{"compound": "Pb₂Sn₄Se₅Te", "space_group": "No. 156", "method": "r²SCAN", "average volume per atom [Å³/atom]": 29.0}
{"compound": "SrTaH7", "space_group": "P21/m", "method": "HSE", "average volume per atom [Å³/atom]": 9.9}
{"compound": "Hf₃SSe₅", "space_group": "No. 157", "method": "vdW-DF2", "average volume per atom [Å³/atom]": 27.6}
{"compound": "TiPtIn", "space_group": "No. 194", "method": "LAK", "average volume per atom [Å³/atom]": 18.1}